Calculated properties

substitutional B at the Si site 0.3 Å below the Ni/Si-terminated NiSi(111) surface, lattice parameters b < a < c; RPBE on rescaled rev-vdW-DF2 geometries (remark: the same calculation in rev-vdW-DF2 missed its lab check on pure metals); ΔE for host + BH3(g) → host with B in place of one Si + 3/2 H2(g) + Si(s) 0.50 eV; ΔE_seg (this site minus the equivalent site at 4.9 Å depth) -0.02 eV